{"compound": "LiBeP", "space_group": "P63/mmc, no. 194", "method": "the relaxation of a second structure type (r2SCAN)", "change in DFT band gap on going to the half-Heusler structure [eV]": -0.33, "relative change in volume on going to the half-Heusler phase [%]": -8.7}
{"compound": "MgPtGa", "space_group": "P63/mmc, no. 194", "method": "the relaxation of a second structure type (r2SCAN)", "change in DFT band gap on going to the half-Heusler structure [eV]": 0.00, "relative change in volume on going to the half-Heusler phase [%]": 14.4}
{"compound": "NaMgAs", "space_group": "P4/nmm, no. 129", "method": "the relaxation of a second structure type (r2SCAN)", "change in DFT band gap on going to the half-Heusler structure [eV]": -0.13, "relative change in volume on going to the half-Heusler phase [%]": -0.2}
{"compound": "MgPtIn", "space_group": "P63/mmc, no. 194", "method": "the relaxation of a second structure type (r2SCAN)", "change in DFT band gap on going to the half-Heusler structure [eV]": 0.00, "relative change in volume on going to the half-Heusler phase [%]": 14.0}
{"compound": "NiRhAs", "space_group": "P4/nmm, no. 129", "method": "the relaxation of a second structure type (r2SCAN)", "change in DFT band gap on going to the half-Heusler structure [eV]": 0.00, "relative change in volume on going to the half-Heusler phase [%]": 10.1}